YSrCsCl6 [No. 149] was studied in r²SCAN+rVV10, where its occupation n_5p per Cs atom equals 6.0, its mean energy of the filled cesium 5p states measured from the valence band edge equals -5.38 eV, its occupation n_4d per Y atom equals 1.6, its occupation n_3p per Cl atom equals 5.6 and its mean energy of the filled chlorine 3p states measured from the valence band edge equals -0.78 eV.
Within r²SCAN, Rh2Mg3Y2 [No. 12] is found to have a CIELAB lightness of 79, a CIE a* of 1, a yellowness (b*) of 1 and a CIELAB chroma of 1.
Na2MnCO7P [No. 11] was studied in r²SCAN+U, where its manganese site moment equals 3.44 μ_B.
PaBa2O4 [No. 55] was studied in r²SCAN, where its total magnetic moment per atom equals 0.14 Bohr magnetons per atom.
C6H8N4O2 [P21/c] was studied in r²SCAN+rVV10, where its hydrostatic pressure coefficient of the energy gap equals -8.9 meV/GPa, its computed ∂Eg/∂(ln V) equals 0.22 eV, its computed direct band gap deformation potential ∂Eg,dir/∂ln V equals 0.07 eV and its bulk modulus under hydrostatic loading equals 24.6 GPa.
Zn3Ag9Ba [No. 12] was studied in r²SCAN, where its shortest Ag–Zn bond length equals 2.66 Å, its nearest-neighbour spacing d(Zn–Zn) equals 2.66 Å, its nearest-neighbour spacing d(Ag–Ag) equals 2.82 Å and its shortest Ba–Ag bond length equals 3.40 Å.
MnTcO4Br [C2/m] was studied in r²SCAN+U, where its CBM effective mass equals 8.60 m_0.
TlIrEuH6 [No. 216] was studied in HSE06, where its computed energy band gap equals 2.08 eV.
Al8La3Sr [No. 156] was studied in r²SCAN, where its average QTAIM atomic volume of Sr equals 18.7 Å3, its average QTAIM atomic volume of La equals 24.0 Å3 and its average QTAIM atomic volume of Al equals 22.8 Å3.
Within r²SCAN, PdCo [No. 65] is found to have a total magnetic moment per atom of 1.21 Bohr magnetons per atom. Experiment gives PdCo (phase not stated) a saturation moment per atom of 1.16 μB.
Within r²SCAN, ZrTlKF6 [No. 163] is found to have a distance to the convex hull of 52 meV atom⁻¹, a cohesive energy of the solid of 4.92 eV atom⁻¹, a theoretical density of 4.18 g/cm^3 and an E_form (SOC) of -3.354 eV atom⁻¹.
Within r²SCAN, CrMn2Na3S6 [No. 12] is found to have a CBM effective mass of 1.20 m_0.
Cs2NaAu3F12 [R-3] was studied in r²SCAN shifted to the HSE06 gap, where its E_onset (direct absorption, α = 1/μm) equals 4.80 eV, its computed blueshift of the absorption onset from the bandgap equals 0.07 eV, its E_onset (direct absorption, α = 10/μm) equals 6.68 eV, its α_dir(589 nm) equals 0.00 per μm and its theoretical maximum power conversion efficiency of a 0.5 μm thick solar cell from direct absorption equals 0.0 %.
Within r²SCAN+rVV10, ZnAgKCl4 [No. 11] is found to have a CBM effective mass of 0.42 m_0.
Within r²SCAN, Ga2Au3Ca2 [No. 63] is found to have a product of resistivity and electron mean free path along the least favourable axis of 28.6 ×10⁻¹⁶ Ω m².
Mn2YbSr3O8 [No. 38] was studied in r²SCAN+U, where its current spin polarization equals 100 %.
Within r²SCAN, SnAg3Ba [No. 107] is found to have a shortest Ag–Sn bond length of 2.75 Å and a shortest Ba–Ag bond length of 3.56 Å.
Hf6PdGa2 [P-62m] was studied in r²SCAN, where its unscreened Drude plasma energy equals 3.81 eV, its smallest principal value of unscreened ħω_p equals 1.94 eV, its energy of the lowest-lying plasmon equals 16.14 eV, its solar absorptivity of the opaque material equals 44 %, its luminous transmittance of a 10 nm thick film equals 21 % and its energy width ΔE of the hyperbolic window equals 0.00 eV.
Within r²SCAN, PdNiTe [No. 62] is found to have an imaginary part of the dielectric constant due to interband transitions at 3 eV of 11 and an imaginary part of the dielectric constant due to interband transitions at 5 eV of 6.3.
C6H8N12Zn [No. 2] was studied in r²SCAN+rVV10, where its energy separation ΔE to the next valence band equals 0.07 eV.
HgK3F6 [No. 14] was studied in r²SCAN, where its enthalpy of formation equals -2.34 eV atom⁻¹.
Within r²SCAN, HfLi4GeO6 [No. 5] is found to have a shortest Ge–O bond length of 1.91 Å, a shortest Li–O bond length of 2.00 Å and a shortest Hf–O bond length of 2.07 Å.
Within r²SCAN+rVV10, C24H30S2Se4 [P-1] is found to have a S-site Vzz of 16.8 ×10²¹ V/m², an asymmetry parameter η of the S EFG tensor of 0.65, a magnitude of CQ(S) of 28.1 MHz and a highest-frequency S NQR line of 15.0 MHz.
Within r²SCAN shifted to the HSE06 gap, RaRhF5 [Immm] is found to have a refractive index n (λ → ∞) of 1.69, an ε_inf of 2.85, a refractive index n (λ = 589 nm) of 1.72, a birefringence Δn at long wavelengths of 0.077, a Δn at 589 nm of 0.083 and an E_onset (direct absorption, α = 1/μm) of 2.57 eV.
Within r²SCAN, Cu3MgSc2 [No. 164] is found to have an occupation n_3d per Sc atom of 2.1, a centroid of the occupied Sc 3d PDOS (EF = 0) of -1.91 eV, an occupation n_3d per Cu atom of 9.7 and a centroid of the occupied Cu 3d PDOS (EF = 0) of -3.30 eV.
Ga4IrFeY2 [No. 38] was studied in r²SCAN, where its Y 4d PDOS at EF (states/eV/Y atom) equals 0.60, its Fe 3d PDOS at EF (states/eV/Fe atom) equals 1.06, its Ir 5d PDOS at EF (states/eV/Ir atom) equals 0.43, its Ga 4s PDOS at EF (states/eV/Ga atom) equals 0.026 and its Ga 4p PDOS at EF (states/eV/Ga atom) equals 0.25.
Within r²SCAN, Zn4Ni5Mo [No. 123] is found to have a compression modulus of 186 GPa.
Within r²SCAN+rVV10, C5H4CdN10 [P-1] is found to have an avg. Bader charge (Cd) of 1.31 e, an avg. Bader charge (C) of 0.75 e, an avg. Bader charge (N) of -0.56 e and an avg. Bader charge (H) of 0.15 e.
CeLi2K2O4 [No. 12] was studied in r²SCAN, where its mean atomic volume equals 14.4 Å³ per atom.
YMgAl3 [Cmcm] was studied in r²SCAN, where its density of electronic states at εF equals 0.28 per eV per atom.
SnON [No. 12] was studied in r²SCAN+rVV10, where its enthalpy of formation equals -0.84 eV atom⁻¹.
Cu2Cs3F7 [No. 139] was studied in r²SCAN+U, where its shortest Cu–F bond length equals 1.88 Å and its shortest Cs–F bond length equals 2.96 Å.